At the PBEsol level, Al2 Ga2 N7 Sc3 (I4mm) (remark: doubtful: the gap is so narrow that the bands may be inverted) shows a hole mass (harmonic mean over directions) of 0.327 m_e.